Simulation summary

An O atom (bonded to 1 In and 2 Ga; to 1 In and 3 Ga without the defect; 2.96 Å from the defect) at interstitial H (charge +1; as a hydroxyl; nearest metals Ga at 2.5 Å, Ga at 2.6 Å, Ga at 2.7 Å, In at 2.8 Å and Zn at 2.8 Å) in amorphous InGaZnO4 (cooled at 270 K/ps) was studied in r²SCAN (remark: such values missed their lab check; a learned potential made the glass), where its C_Q (e²qQ/h) of ¹⁷O equals 3.88 MHz and its quadrupolar asymmetry parameter η$_Q$ equals 0.40.